Relaxed structures from a DFT study of a Si dangling bond (backed by three Si) near the interface of HfO2 on Si(001)

They can include metastable forms and reference structures, such as a clean host or a free molecule. Learned potentials proposed many of the starting structures, and made any amorphous part.

A reaction's end (H6Hf39O90Si104), relaxed in r2SCAN:
239
Lattice="10.8885 0 0 0 10.8885 0 -0.3885 -0.5417 31.6355" pbc="T T T"
O 1.318 9.339 0.162
O 1.17 4.137 0.26
Si 7.628 8.381 0.387
Si 0.157 10.479 0.397
Si 5.347 10.705 0.428
Si 2.4 3.081 0.533
Si 10.864 5.197 0.642
Si 5.795 4.991 0.731
Si 2.382 8.211 0.691
Si 7.385 3.186 0.762
Si 1.23 1.317 1.67
Si 9.316 9.482 1.689
Si 6.506 1.33 1.856
Si 9.283 4.027 1.898
Si 3.95 4.114 1.936
Si 6.679 6.802 1.9
Si 3.914 9.499 1.88
Si 1.129 6.743 1.976
Si 8.001 -0.019 3.111
Si 10.71 2.607 3.129
Si 2.538 0.017 3.174
Si 5.269 8.129 3.233
Si 10.614 8.154 3.199
Si 5.193 2.661 3.289
Si 2.569 5.444 3.285
Si 8.038 5.467 3.286
Si 9.345 1.307 4.535
Si 1.171 4.013 4.531
Si 1.145 9.523 4.519
Si 6.655 9.518 4.531
Si 3.856 1.315 4.633
Si 6.615 4.063 4.571
Si 3.901 6.807 4.628
Si 9.368 6.802 4.65
Si 5.28 -0.04 5.921
Si 10.688 -0.035 5.921
Si 7.994 2.689 5.904
Si 10.744 5.4 5.928
Si 2.507 8.171 5.923
Si 7.976 8.166 5.945
Si 2.507 2.695 5.956
Si 5.26 5.416 5.954
Si 1.15 1.329 7.293
Si 6.632 1.331 7.289
Si 3.89 4.054 7.313
Si 9.356 4.051 7.268
Si 1.192 6.773 7.307
Si 6.624 6.795 7.292
Si 3.9 9.502 7.277
Si 9.342 9.503 7.314
Si 2.541 -0.022 8.622
Si 10.7 2.702 8.65
Si 8.004 5.428 8.616
Si 5.245 8.136 8.646
Si 7.981 -0.026 8.675
Si 5.267 2.688 8.659
Si 2.548 5.42 8.687
Si 10.702 8.13 8.663
Si 3.878 1.322 10.01
Si 9.354 1.351 10.017
Si 1.171 4.044 10.036
Si 6.65 4.083 9.978
Si 3.927 6.777 10.041
Si 9.346 6.756 10.025
Si 1.205 9.501 9.99
Si 6.593 9.491 10.022
Si -0.137 -0.007 11.34
Si 8.01 2.75 11.348
Si 5.219 -0.036 11.382
Si 2.536 2.678 11.397
Si 5.299 5.398 11.381
Si 10.714 5.41 11.407
Si 7.937 8.089 11.363
Si 2.555 8.152 11.369
Si 6.575 1.427 12.63
Si 9.349 9.494 12.589
Si 3.931 4.033 12.729
Si 1.236 6.77 12.729
Si 1.188 1.323 12.797
Si 9.359 4.059 12.797
Si 6.618 6.728 12.811
Si 3.877 9.485 12.793
Si 7.984 0.046 13.812
Si 10.684 8.148 13.962
Si 5.267 2.695 14.137
Si 2.643 5.415 14.1
Si 5.215 8.084 14.147
Si 2.538 -0.03 14.197
Si -0.13 2.727 14.173
Si 7.992 5.37 14.21
Si 6.681 9.592 15.155
Si 9.238 1.319 15.307
Si 9.467 6.764 15.417
Si 1.117 9.417 15.434
Si 1.311 4.09 15.521
Si 3.961 1.301 15.57
Si 6.593 4.021 15.612
Si 3.921 6.723 15.647
Si 8.111 8.341 16.437
Si 10.325 10.599 16.562
Si 0.338 5.864 16.724
Si 1.981 7.619 16.667
Si 5.554 -0.017 16.753
Si 7.681 2.291 16.794
Si 2.913 2.961 16.896
Si 5.145 5.202 17.112
O 9.177 9.484 17.202
O 6.636 1.106 17.334
O 6.975 7.646 17.328
O 4.032 4.016 17.578
O 10.588 0.423 18.025
H 8.381 2.837 17.984
O 5.005 9.886 17.964
H 2.16 8.051 18.071
O -0.013 5.411 18.234
O 2.353 2.32 18.292
O 5.738 5.753 18.539
Hf 5.98 7.995 19.04
Hf 9.229 10.226 19.313
O 7.724 8.972 19.405
Hf 0.997 1.392 19.464
O 1.677 10.29 19.539
O 3.914 7.886 19.577
Hf 3.682 9.996 19.704
O 10.575 2.833 19.786
O 8.579 6.142 19.847
O 8.085 0.894 19.887
O 4.331 1.059 19.931
O 5.978 3.009 20.032
Hf 10.117 4.852 19.976
Hf 3.942 3.166 20.199
O 10.122 8.738 20.303
Hf 6.836 4.951 20.448
O 2.486 4.556 20.482
O 5.498 9.726 20.62
O 8.507 3.769 20.663
O 10.489 0.372 20.787
Hf 6.247 0.902 20.775
O 6.524 7.125 20.754
O 2.09 1.966 21.069
O 4.821 5.057 21.053
Hf 3.343 6.615 21.136
Hf 8.393 7.845 21.176
Hf 9.214 2.003 21.387
O 0.356 5.273 21.547
Hf 0.865 9.574 21.476
O 1.528 7.641 21.575
O 2.958 10.064 21.633
O 7.646 9.882 21.882
O 7.314 1.938 22.191
O 4.052 2.879 22.235
Hf 1.673 3.807 22.286
O 4.427 7.668 22.33
O 9.15 6.343 22.418
O 6.91 4.93 22.5
O 5.252 0.464 22.644
O -0.215 2.823 22.56
Hf 3.208 0.862 22.743
Hf 5.716 9.108 22.749
O 3.043 5.438 22.929
O 10.199 8.732 22.851
Hf 0.173 6.762 23.001
Hf 5.021 4.53 23.219
O 1.086 -0.246 23.259
O 7.431 7.957 23.251
O 9.232 0.768 23.402
O 2.053 2.257 23.682
Hf 8.636 9.751 23.721
Hf 7.853 6.001 24.021
Hf 0.221 1.478 24.087
Hf 6.803 1.484 24.107
O 0.879 5.041 24.063
O 1.651 7.733 24.34
O 5.963 3.233 24.415
O 6.698 10.352 24.421
O 3.32 -0.253 24.495
O 5.749 5.988 24.514
O 9.954 6.653 24.845
O 4.992 8.588 24.753
Hf 2.632 6.001 24.95
O 3.678 4.252 25.076
O 8.566 4.412 25.222
Hf 1.677 9.576 25.267
O 0.272 2.861 25.539
O 5.166 1.316 25.607
O 8.881 9.61 25.712
O 0.747 0.398 25.791
O 8.016 1.514 25.774
Hf 10.539 4.803 25.774
O 7.675 7.037 25.847
Hf 4.799 10.264 25.903
Hf 5.699 7.251 26.098
Hf 4.431 3.004 26.371
O 3.683 6.839 26.484
O 1.434 5.666 26.551
Hf 9.431 7.765 26.581
O 0.37 8.707 26.733
O 3.069 9.486 26.79
Hf 7.835 3.286 26.87
O 5.976 4.189 26.901
O 6.251 9.193 27.053
Hf 8.04 -0.138 27.321
O 2.568 2.684 27.317
Hf 0.527 1.826 27.35
O 9.811 3.376 27.371
O 9.92 5.984 27.525
O 4.523 0.309 27.949
O 9.854 0.499 27.861
O 7.13 1.696 28.035
Hf 2.368 6.675 28.124
O 6.147 6.729 28.112
O 8.926 8.899 28.222
O 1.463 0.222 28.552
O 3.72 5.294 28.66
Hf -0.044 9.721 28.691
O 4.768 2.948 28.773
O 7.852 4.325 28.754
Hf 3.145 9.932 28.818
Hf 5.889 4.889 28.891
Hf 10.143 4.616 29.033
O 1.66 8.465 29.008
O 0.617 2.981 29.061
Hf 2.576 3.616 29.136
O 6.959 -0.452 29.199
O 1.249 5.368 29.189
O 4.386 8.421 29.236
Hf 6.37 8.474 29.178
Hf 5.661 1.16 29.284
H 9.697 2.142 30.206
H 9.004 2.419 30.223
O 7.48 7.351 30.498
O 10.225 10.254 30.513
O 4.424 -0.044 30.642
O 2.801 2.446 30.75
O 5.355 4.867 30.804
H 7.103 2.305 30.904
O 9.8 5.169 30.908
H 2.65 6.989 31.175
O 6.081 9.019 31.586

A reaction's end (H6Hf39O90Si104), relaxed in r2SCAN:
239
Lattice="10.8885 0 0 0 10.8885 0 -0.3885 -0.5417 31.6355" pbc="T T T"
O 1.365 9.375 0.173
O 1.209 4.163 0.271
Si 7.652 8.375 0.36
Si 0.178 10.489 0.404
Si 5.341 10.672 0.407
Si 2.41 3.083 0.54
Si 5.907 4.971 0.736
Si 0 5.204 0.657
Si 2.416 8.232 0.695
Si 7.57 3.196 0.787
Si 1.254 1.321 1.685
Si 9.341 9.474 1.68
Si 6.568 1.33 1.8
Si 4.016 4.106 1.908
Si 6.734 6.805 1.899
Si 3.947 9.495 1.906
Si 9.371 4.052 1.991
Si 1.166 6.755 1.967
Si 8.027 -0.025 3.096
Si 2.569 0.021 3.184
Si 10.773 2.606 3.178
Si 5.312 8.12 3.239
Si 10.644 8.153 3.197
Si 5.248 2.644 3.259
Si 2.619 5.439 3.26
Si 8.081 5.489 3.32
Si 9.371 1.298 4.537
Si 1.235 4.02 4.545
Si 1.172 9.524 4.52
Si 6.692 9.517 4.532
Si 3.905 1.319 4.625
Si 6.648 4.057 4.565
Si 3.936 6.798 4.623
Si 9.41 6.818 4.673
Si 5.313 -0.043 5.92
Si 10.714 -0.039 5.926
Si 8.024 2.685 5.903
Si 10.786 5.401 5.934
Si 2.538 8.166 5.917
Si 2.561 2.695 5.963
Si 5.291 5.407 5.952
Si 8.011 8.176 5.958
Si 1.183 1.331 7.287
Si 6.661 1.33 7.292
Si 9.389 4.049 7.265
Si 3.928 4.054 7.325
Si 1.226 6.775 7.313
Si 6.653 6.792 7.29
Si 3.929 9.499 7.272
Si 9.372 9.508 7.329
Si 2.567 -0.026 8.619
Si 10.73 2.7 8.648
Si 8.032 5.424 8.613
Si 5.271 8.131 8.643
Si 8.006 -0.024 8.684
Si 5.298 2.683 8.666
Si 2.577 5.419 8.693
Si 10.73 8.127 8.669
Si 3.901 1.319 10.01
Si 9.379 1.353 10.019
Si 1.194 4.043 10.038
Si 6.678 4.082 9.981
Si 3.952 6.777 10.044
Si 9.369 6.752 10.026
Si 1.23 9.501 9.993
Si 6.614 9.488 10.023
Si -0.116 -0.009 11.342
Si 5.237 -0.04 11.383
Si 2.556 2.673 11.398
Si 8.032 2.749 11.352
Si 5.321 5.395 11.383
Si 10.733 5.406 11.409
Si 2.576 8.15 11.372
Si 7.957 8.085 11.363
Si 6.592 1.425 12.629
Si 9.365 9.492 12.589
Si 3.949 4.031 12.73
Si 1.252 6.769 12.73
Si 1.206 1.322 12.799
Si 9.377 4.057 12.801
Si 6.636 6.726 12.813
Si 3.893 9.483 12.796
Si 7.996 0.041 13.812
Si 10.697 8.145 13.963
Si 5.28 2.691 14.139
Si 2.655 5.41 14.1
Si 5.228 8.079 14.148
Si 2.551 -0.034 14.2
Si -0.117 2.722 14.175
Si 8.006 5.366 14.213
Si 6.69 9.591 15.156
Si 9.247 1.315 15.306
Si 9.476 6.763 15.418
Si 1.126 9.416 15.437
Si 1.319 4.089 15.522
Si 3.97 1.3 15.572
Si 6.603 4.018 15.614
Si 3.929 6.72 15.646
Si 8.115 8.336 16.438
Si 10.328 10.595 16.563
Si 0.344 5.862 16.726
Si 1.99 7.615 16.667
Si 5.559 -0.021 16.755
Si 7.69 2.287 16.795
Si 2.915 2.958 16.898
Si 5.147 5.198 17.111
O 9.18 9.479 17.203
O 6.644 1.1 17.334
O 6.977 7.641 17.327
O 4.034 4.013 17.578
O 10.581 0.424 18.024
H 8.39 2.83 17.984
O 5.005 9.884 17.964
H 2.17 8.048 18.07
O -0.015 5.413 18.235
O 2.349 2.321 18.293
O 5.734 5.752 18.538
Hf 5.97 7.993 19.034
Hf 9.218 10.229 19.311
O 7.709 8.977 19.403
Hf 0.985 1.395 19.463
O 1.665 10.292 19.539
O 3.904 7.885 19.576
Hf 3.67 9.995 19.704
O 10.563 2.836 19.782
O 8.568 6.144 19.845
O 8.072 0.896 19.885
O 4.32 1.058 19.927
O 5.965 3.01 20.032
Hf 10.106 4.855 19.974
Hf 3.929 3.166 20.2
O 10.106 8.741 20.303
Hf 6.821 4.951 20.448
O 2.471 4.554 20.48
O 5.482 9.725 20.623
O 8.494 3.772 20.661
O 6.51 7.125 20.749
O 10.476 0.375 20.782
Hf 6.234 0.897 20.775
O 2.074 1.964 21.071
O 4.805 5.058 21.051
Hf 3.328 6.615 21.136
Hf 8.377 7.847 21.172
Hf 9.197 2.005 21.385
O 0.342 5.277 21.546
Hf 0.851 9.579 21.475
O 1.513 7.645 21.575
O 2.944 10.065 21.633
O 7.625 9.891 21.881
O 7.296 1.937 22.191
O 4.032 2.88 22.235
Hf 1.658 3.809 22.285
O 4.412 7.666 22.329
O 9.134 6.346 22.414
O 6.892 4.928 22.499
O 5.23 0.467 22.646
O -0.232 2.827 22.554
Hf 3.184 0.864 22.745
Hf 5.696 9.11 22.75
O 3.024 5.439 22.93
O 10.183 8.737 22.852
Hf 0.157 6.767 23
Hf 5.001 4.529 23.22
O 7.413 7.96 23.242
O 1.069 -0.237 23.253
O 9.215 0.769 23.396
O 2.033 2.262 23.686
Hf 8.616 9.755 23.716
Hf 7.835 6.005 24.014
Hf 0.199 1.484 24.084
Hf 6.771 1.477 24.101
O 0.859 5.045 24.064
O 1.631 7.737 24.343
O 5.936 3.225 24.411
O 6.673 10.347 24.419
O 3.288 -0.248 24.5
O 5.729 5.989 24.508
O 9.932 6.661 24.841
O 4.963 8.586 24.753
Hf 2.611 6.001 24.955
O 3.656 4.255 25.085
O 8.543 4.418 25.215
Hf 1.641 9.579 25.272
O 0.233 2.866 25.534
O 5.138 1.309 25.618
O 8.849 9.618 25.709
O 0.706 0.405 25.792
O 7.989 1.512 25.768
Hf 10.519 4.815 25.774
O 7.652 7.045 25.835
Hf 4.753 10.256 25.907
Hf 5.677 7.248 26.092
Hf 4.395 2.995 26.383
O 3.673 6.822 26.492
O 1.412 5.682 26.557
Hf 9.402 7.773 26.576
O 0.333 8.72 26.731
Hf 7.808 3.283 26.85
O 3.027 9.47 26.788
O 5.956 4.189 26.879
O 6.215 9.185 27.056
Hf 8 -0.144 27.315
O 2.487 2.706 27.309
Hf 0.472 1.829 27.352
O 9.782 3.392 27.36
O 9.883 5.997 27.517
O 4.463 0.295 27.949
O 9.803 0.506 27.869
O 7.08 1.692 28.023
Hf 2.371 6.697 28.136
O 6.14 6.713 28.106
O 8.89 8.908 28.217
O 1.428 0.22 28.541
O 4.704 2.944 28.687
O 7.83 4.31 28.745
O 3.688 5.296 28.705
Hf -0.084 9.728 28.69
Hf 3.101 9.916 28.84
Hf 5.861 4.872 28.869
Hf 10.093 4.633 29.027
O 1.606 8.463 29.017
O 0.528 2.98 29.093
Hf 2.494 3.632 29.115
O 6.901 -0.461 29.198
O 1.208 5.377 29.17
O 4.317 8.346 29.164
Hf 6.315 8.458 29.172
Hf 5.617 1.151 29.261
O 7.487 7.351 30.467
O 10.22 10.247 30.526
O 4.343 -0.173 30.606
O 2.752 2.423 30.716
O 5.419 4.808 30.801
H 4.504 2.197 30.95
O 9.776 5.12 30.927
H 7.468 2.357 30.96
H 5.242 2.147 31.175
H 2.682 7.017 31.174
O 6.063 8.977 31.559

A reaction's end (H6Hf39O90Si104), relaxed in HSE06:
239
Lattice="10.8885 0 0 0 10.8885 0 -0.3885 -0.5417 31.6355" pbc="T T T"
O 1.326 9.348 0.193
O 1.168 4.137 0.301
Si 7.628 8.397 0.409
Si 0.164 10.484 0.408
Si 5.355 10.718 0.45
Si 2.398 3.085 0.558
Si 10.863 5.2 0.658
Si 2.385 8.221 0.724
Si 7.389 3.196 0.801
Si 5.803 4.995 0.752
Si 1.228 1.322 1.69
Si 9.321 9.492 1.705
Si 6.508 1.337 1.885
Si 9.285 4.039 1.924
Si 6.68 6.812 1.916
Si 3.918 9.513 1.901
Si 3.954 4.119 1.952
Si 1.126 6.748 1.994
Si 8.005 -0.013 3.128
Si 10.71 2.613 3.146
Si 2.538 0.026 3.191
Si 5.269 8.137 3.248
Si 10.612 8.16 3.213
Si 5.191 2.668 3.306
Si 2.57 5.45 3.297
Si 8.036 5.479 3.302
Si 9.345 1.314 4.549
Si 1.173 4.018 4.541
Si 1.144 9.528 4.529
Si 6.657 9.523 4.542
Si 3.854 1.323 4.648
Si 6.615 4.07 4.581
Si 3.9 6.814 4.639
Si 9.367 6.811 4.664
Si 5.279 -0.035 5.928
Si 10.687 -0.031 5.929
Si 7.992 2.695 5.91
Si 10.743 5.404 5.934
Si 2.505 8.176 5.929
Si 2.505 2.701 5.966
Si 5.258 5.421 5.96
Si 7.974 8.173 5.955
Si 1.148 1.333 7.297
Si 6.63 1.336 7.292
Si 3.888 4.059 7.317
Si 9.354 4.055 7.27
Si 1.19 6.777 7.31
Si 6.621 6.799 7.296
Si 3.898 9.506 7.278
Si 9.34 9.509 7.319
Si 2.538 -0.02 8.62
Si 10.696 2.705 8.648
Si 8.002 5.431 8.614
Si 5.241 8.139 8.644
Si 7.977 -0.021 8.676
Si 5.263 2.69 8.658
Si 2.545 5.424 8.687
Si 10.699 8.132 8.662
Si 3.875 1.324 10.005
Si 9.35 1.354 10.013
Si 1.166 4.046 10.031
Si 6.647 4.085 9.973
Si 3.923 6.78 10.037
Si 9.342 6.757 10.02
Si 1.201 9.504 9.985
Si 6.588 9.494 10.017
Si 10.746 -0.006 11.332
Si 8.006 2.753 11.34
Si 5.214 -0.035 11.374
Si 2.53 2.676 11.386
Si 5.294 5.399 11.371
Si 10.709 5.411 11.399
Si 7.931 8.09 11.352
Si 2.55 8.154 11.361
Si 6.571 1.428 12.616
Si 9.342 9.493 12.575
Si 3.925 4.031 12.711
Si 1.23 6.77 12.716
Si 1.183 1.323 12.784
Si 9.354 4.06 12.786
Si 6.614 6.73 12.797
Si 3.871 9.486 12.782
Si 7.977 0.044 13.795
Si 10.677 8.146 13.944
Si 5.26 2.696 14.117
Si 2.636 5.411 14.079
Si 5.208 8.082 14.129
Si 2.531 -0.031 14.181
Si -0.136 2.725 14.156
Si 7.986 5.372 14.193
Si 6.672 9.592 15.138
Si 9.234 1.314 15.286
Si 9.46 6.767 15.398
Si 1.107 9.413 15.412
Si 3.955 1.303 15.545
Si 1.304 4.091 15.499
Si 6.583 4.024 15.586
Si 3.913 6.715 15.618
Si 8.106 8.346 16.42
Si 10.317 10.595 16.548
Si 1.974 7.609 16.633
Si 5.543 -0.014 16.733
Si 0.327 5.86 16.7
Si 7.671 2.291 16.756
Si 2.906 2.961 16.871
Si 5.136 5.201 17.09
O 9.169 9.486 17.188
O 6.626 1.111 17.296
O 6.972 7.663 17.318
O 4.024 4.016 17.542
H 8.368 2.831 17.948
O 10.588 0.411 18.011
H 2.173 8.038 18.035
O 4.997 9.904 17.953
O -0.031 5.408 18.207
O 2.341 2.312 18.258
O 5.727 5.753 18.514
Hf 5.981 7.995 19.032
Hf 9.229 10.223 19.303
Hf 1 1.391 19.448
O 7.728 8.963 19.407
O 1.682 10.296 19.533
O 3.915 7.896 19.572
Hf 3.688 10.003 19.703
O 10.576 2.829 19.78
O 8.085 0.884 19.891
O 4.333 1.065 19.945
O 8.584 6.134 19.857
Hf 10.12 4.847 19.959
O 5.976 3.007 20.051
Hf 3.945 3.171 20.218
O 10.116 8.744 20.305
O 2.493 4.566 20.488
Hf 6.839 4.948 20.457
O 5.501 9.731 20.615
O 8.513 3.766 20.652
O 6.526 7.113 20.735
O 10.494 0.373 20.768
Hf 6.248 0.901 20.783
O 2.095 1.98 21.052
O 4.824 5.058 21.057
Hf 3.346 6.62 21.135
Hf 8.388 7.841 21.171
Hf 9.218 2.001 21.377
O 0.349 5.271 21.538
Hf 0.862 9.576 21.469
O 1.526 7.642 21.573
O 2.951 10.07 21.625
O 7.638 9.874 21.888
O 7.325 1.926 22.2
O 4.043 2.887 22.242
Hf 1.669 3.811 22.282
O 4.431 7.673 22.324
O 9.149 6.351 22.425
O 6.91 4.928 22.505
O 5.248 0.466 22.645
O -0.214 2.817 22.553
Hf 3.201 0.861 22.738
Hf 5.715 9.11 22.754
O 3.044 5.448 22.928
O 10.203 8.734 22.85
Hf 0.169 6.764 22.997
Hf 5.017 4.538 23.222
O 7.429 7.954 23.246
O 1.095 -0.242 23.254
O 9.249 0.755 23.397
O 2.048 2.256 23.67
Hf 8.633 9.748 23.717
Hf 7.855 6.002 24.026
Hf 0.222 1.478 24.082
Hf 6.788 1.483 24.112
O 0.88 5.046 24.06
O 1.645 7.734 24.341
O 5.937 3.227 24.42
O 6.697 10.353 24.415
O 3.325 -0.258 24.49
O 5.759 5.984 24.521
O 9.952 6.646 24.846
O 5 8.583 24.759
Hf 2.625 6.006 24.947
O 3.678 4.263 25.071
O 8.566 4.411 25.233
Hf 1.679 9.58 25.262
O 0.271 2.857 25.538
O 5.162 1.309 25.615
O 8.876 9.603 25.709
O 0.755 0.402 25.783
O 8.004 1.512 25.773
Hf 10.539 4.8 25.776
O 7.679 7.037 25.847
Hf 4.8 10.257 25.903
Hf 5.705 7.246 26.106
Hf 4.432 3.009 26.357
O 1.435 5.666 26.549
O 3.682 6.834 26.484
Hf 9.439 7.764 26.576
O 0.367 8.717 26.728
O 3.072 9.489 26.785
Hf 7.843 3.278 26.885
O 5.979 4.168 26.916
O 6.247 9.179 27.055
Hf 8.051 -0.144 27.323
Hf 0.536 1.822 27.348
O 2.578 2.683 27.321
O 9.822 3.381 27.372
O 9.928 5.982 27.525
O 9.865 0.493 27.858
O 4.534 0.292 27.956
O 7.145 1.683 28.042
Hf 2.373 6.658 28.122
O 6.146 6.718 28.123
O 8.94 8.9 28.216
O 1.47 0.213 28.55
O 3.725 5.278 28.665
Hf -0.037 9.719 28.691
O 4.775 2.934 28.797
O 7.856 4.314 28.757
Hf 3.15 9.923 28.808
Hf 5.887 4.872 28.905
Hf 10.154 4.615 29.035
O 1.668 8.453 28.993
O 0.62 2.976 29.058
Hf 2.581 3.603 29.147
O 6.968 -0.466 29.192
O 1.26 5.354 29.189
O 4.394 8.428 29.25
Hf 6.371 8.467 29.182
Hf 5.673 1.145 29.286
H 9.718 2.074 30.265
H 9.031 2.361 30.33
O 7.476 7.371 30.522
O 10.247 10.245 30.521
O 4.45 -0.031 30.662
O 2.785 2.452 30.772
O 5.372 4.854 30.822
H 7.123 2.313 30.946
O 9.815 5.154 30.913
H 2.651 7 31.209
O 6.087 9.034 31.622

A reaction's end (H6Hf39O90Si104), relaxed in HSE06:
239
Lattice="10.8885 0 0 0 10.8885 0 -0.3885 -0.5417 31.6355" pbc="T T T"
O 1.362 9.378 0.203
O 1.202 4.155 0.303
Si 7.646 8.386 0.379
Si 0.178 10.493 0.414
Si 5.34 10.678 0.423
Si 2.409 3.086 0.559
Si -0.002 5.203 0.67
Si 2.41 8.238 0.726
Si 7.56 3.201 0.821
Si 5.903 4.97 0.751
Si 1.25 1.325 1.7
Si 9.338 9.482 1.693
Si 6.559 1.333 1.823
Si 4.012 4.109 1.925
Si 6.727 6.81 1.911
Si 3.944 9.504 1.924
Si 9.367 4.06 2.008
Si 1.158 6.755 1.985
Si 8.023 -0.021 3.109
Si 2.564 0.027 3.198
Si 10.769 2.609 3.189
Si 10.636 8.157 3.208
Si 5.24 2.647 3.274
Si 2.614 5.442 3.273
Si 8.074 5.496 3.33
Si 5.306 8.123 3.25
Si 9.366 1.302 4.546
Si 1.166 9.526 4.527
Si 6.688 9.519 4.54
Si 3.897 1.323 4.638
Si 1.23 4.022 4.553
Si 6.643 4.061 4.571
Si 3.93 6.802 4.633
Si 9.403 6.823 4.683
Si 5.308 -0.041 5.925
Si 10.708 -0.037 5.93
Si 8.017 2.689 5.907
Si 10.78 5.403 5.937
Si 2.53 8.168 5.921
Si 2.554 2.699 5.971
Si 5.285 5.409 5.956
Si 8.003 8.18 5.965
Si 1.176 1.332 7.289
Si 6.655 1.332 7.292
Si 3.922 4.057 7.328
Si 9.382 4.051 7.265
Si 1.219 6.776 7.314
Si 6.646 6.793 7.291
Si 3.922 9.5 7.272
Si 9.366 9.511 7.331
Si 2.56 -0.026 8.616
Si 10.722 2.7 8.645
Si 8.026 5.425 8.61
Si 5.263 8.132 8.641
Si 7.999 -0.022 8.682
Si 5.291 2.684 8.664
Si 2.57 5.42 8.691
Si 10.723 8.128 8.666
Si 3.894 1.318 10.004
Si 9.372 1.354 10.014
Si 1.187 4.043 10.031
Si 6.671 4.082 9.975
Si 3.944 6.778 10.039
Si 9.362 6.752 10.019
Si 1.223 9.502 9.987
Si 6.606 9.489 10.016
Si -0.125 -0.01 11.333
Si 8.026 2.75 11.343
Si 5.23 -0.041 11.375
Si 2.547 2.671 11.385
Si 5.313 5.394 11.372
Si 10.726 5.406 11.4
Si 7.948 8.084 11.351
Si 2.568 8.15 11.362
Si 6.585 1.425 12.616
Si 9.356 9.49 12.574
Si 3.94 4.027 12.711
Si 1.244 6.768 12.716
Si 1.198 1.32 12.786
Si 9.37 4.057 12.79
Si 6.629 6.726 12.798
Si 3.885 9.482 12.784
Si 7.987 0.037 13.795
Si 10.688 8.143 13.945
Si 5.271 2.691 14.118
Si 2.646 5.406 14.078
Si 5.22 8.077 14.13
Si 2.542 -0.036 14.184
Si -0.124 2.72 14.158
Si 7.998 5.367 14.195
Si 6.679 9.589 15.14
Si 9.242 1.31 15.285
Si 9.468 6.766 15.399
Si 1.115 9.411 15.416
Si 3.963 1.301 15.547
Si 1.311 4.089 15.5
Si 6.591 4.02 15.588
Si 3.921 6.711 15.617
Si 8.109 8.341 16.423
Si 1.982 7.605 16.633
Si 10.32 10.59 16.551
Si 5.548 -0.018 16.735
Si 0.332 5.858 16.703
Si 7.679 2.286 16.757
Si 2.908 2.957 16.873
Si 5.138 5.197 17.09
O 9.172 9.48 17.191
O 6.634 1.105 17.295
O 6.973 7.658 17.318
O 4.025 4.012 17.542
H 8.377 2.824 17.949
O 10.581 0.412 18.012
H 2.183 8.034 18.035
O 4.997 9.902 17.955
O -0.033 5.409 18.209
O 2.336 2.312 18.258
O 5.723 5.753 18.514
Hf 5.972 7.994 19.028
Hf 9.218 10.227 19.304
Hf 0.99 1.395 19.449
O 7.715 8.968 19.406
O 1.672 10.299 19.535
O 3.907 7.897 19.573
Hf 3.678 10.004 19.706
O 10.566 2.832 19.777
O 8.073 0.887 19.891
O 4.324 1.066 19.942
O 8.575 6.137 19.857
Hf 10.111 4.85 19.96
O 5.965 3.01 20.053
Hf 3.934 3.172 20.221
O 10.103 8.748 20.307
O 2.48 4.566 20.488
Hf 6.827 4.949 20.459
O 5.488 9.732 20.62
O 8.502 3.769 20.653
O 6.514 7.114 20.732
O 10.482 0.377 20.767
Hf 6.236 0.899 20.785
O 2.082 1.98 21.055
O 4.811 5.059 21.059
Hf 3.335 6.622 21.138
Hf 8.374 7.844 21.169
Hf 9.203 2.003 21.378
O 0.338 5.277 21.54
Hf 0.851 9.581 21.471
O 1.515 7.647 21.575
O 2.94 10.073 21.627
O 7.622 9.883 21.887
O 7.309 1.926 22.202
O 4.027 2.889 22.244
Hf 1.656 3.816 22.284
O 4.419 7.674 22.325
O 9.137 6.356 22.423
O -0.228 2.824 22.549
O 6.895 4.927 22.506
O 5.229 0.47 22.649
Hf 3.179 0.865 22.743
Hf 5.7 9.115 22.756
O 3.029 5.449 22.931
O 10.191 8.741 22.854
Hf 0.158 6.771 22.999
O 1.081 -0.229 23.249
Hf 5.001 4.538 23.227
O 7.414 7.958 23.239
O 9.234 0.759 23.395
O 2.031 2.265 23.675
Hf 8.617 9.754 23.715
Hf 7.841 6.006 24.022
Hf 0.203 1.487 24.081
Hf 6.76 1.478 24.109
O 0.864 5.053 24.064
O 1.629 7.74 24.346
O 5.914 3.22 24.419
O 6.679 10.349 24.413
O 3.296 -0.25 24.499
O 5.745 5.988 24.515
O 9.936 6.655 24.845
O 4.976 8.586 24.761
Hf 2.609 6.008 24.955
O 3.662 4.269 25.084
O 8.55 4.418 25.23
Hf 1.646 9.585 25.27
O 0.236 2.865 25.535
O 5.14 1.304 25.632
O 8.848 9.613 25.709
O 0.717 0.411 25.786
O 7.981 1.511 25.772
Hf 10.525 4.814 25.778
O 7.66 7.047 25.838
Hf 4.756 10.252 25.912
Hf 5.688 7.247 26.099
Hf 4.406 3.004 26.374
O 3.677 6.825 26.491
O 1.42 5.687 26.558
Hf 9.414 7.773 26.575
O 0.335 8.732 26.729
O 3.031 9.478 26.787
Hf 7.824 3.278 26.867
O 5.969 4.174 26.894
O 6.216 9.175 27.061
Hf 8.015 -0.149 27.32
Hf 0.488 1.829 27.35
O 2.504 2.706 27.312
O 9.8 3.398 27.366
O 9.897 5.996 27.52
O 9.82 0.505 27.867
O 4.481 0.279 27.959
O 7.103 1.682 28.039
Hf 2.386 6.688 28.137
O 6.143 6.706 28.116
O 8.908 8.913 28.214
O 1.439 0.215 28.542
O 4.718 2.932 28.7
O 7.841 4.304 28.749
O 3.702 5.283 28.702
Hf -0.072 9.73 28.691
Hf 3.108 9.912 28.837
Hf 5.869 4.861 28.882
Hf 10.115 4.634 29.03
O 1.617 8.458 29.007
O 0.546 2.98 29.087
Hf 2.511 3.624 29.122
O 6.911 -0.472 29.197
O 1.229 5.369 29.173
O 4.319 8.344 29.169
Hf 6.313 8.455 29.176
Hf 5.632 1.141 29.266
O 7.478 7.367 30.488
O 10.238 10.245 30.533
O 4.358 -0.171 30.616
O 2.753 2.437 30.74
O 5.428 4.797 30.814
O 9.794 5.112 30.931
H 4.519 2.198 30.971
H 7.463 2.358 30.996
H 5.254 2.139 31.205
H 2.675 7.026 31.204
O 6.063 8.987 31.587
